Computed values

crystal & system & method & remark & result \\
\hline
24-formula-unit anatase TiO$_2$ cell containing 2 Al_Ti and 1 oxygen vacancy (V_O) & stress-free P2/m cell, most stable atomic arrangement found & PBEsol & not checked against measurements & lowest zone-center optical phonon (71-atom cell, no LO-TO splitting) 62 cm-1; highest zone-center optical phonon (71-atom cell, no LO-TO splitting) 931 cm-1 \\
RP-structured Sr$_2$HfO$_4$ & (001) film, in-plane strain ε$_{xx}$ = ε$_{yy}$ = -2%, space group Pbca & PBEsol & not checked against measurements & lowest zone-center optical phonon (28-atom cell, no LO-TO splitting) 57 cm-1; highest zone-center optical phonon (28-atom cell, no LO-TO splitting) 821 cm-1 \\
perovskite SrTiO3 with 1 Hf for Ti in 4 formula units & (001) film at +1% biaxial strain, space group P1 & PBEsol & not checked against measurements; for one orientation of the dopants & lowest zone-center optical phonon (20-atom cell, no LO-TO splitting) 48 cm-1; highest zone-center optical phonon (20-atom cell, no LO-TO splitting) 820 cm-1 \\
RP-structured Ba$_3$Zr$_2$O$_7$ & (001) film at -2% biaxial strain, space group Ccce & PBEsol & not checked against measurements & lowest zone-center optical phonon (24-atom cell, no LO-TO splitting) 56 cm-1; highest zone-center optical phonon (24-atom cell, no LO-TO splitting) 809 cm-1 \\